HfSiO4 (I41/amd), Bi on Hf's site, net spin 0 μB at charge +1 and 1 μB at charge 0; DD-r2SCAN (remark: such barriers missed their lab check, and real ones can be far lower); classical barrier to hole trapping by the defect in charge state 0, from configuration-coordinate curves 0.63 eV; Marcus barrier for valence-band hole capture by the 0 charge state 0.44 eV
baddeleyite-type HfO2, (Sc_Hf–Cu_i) defect complex, net magnetization 0 μB (q = 0), 1 μB (q = -1), metastable geometry for q = 0; r²SCAN (remark: one charge is never the lowest (negative U); from an extrapolated curve; such barriers missed their lab check, and real ones can be far lower); classical thermal barrier for electron capture from the 1D configuration-coordinate model, starting charge state 0 0.14 eV; ΔEb for e⁻ capture (Marcus), initial charge state 0 0.15 eV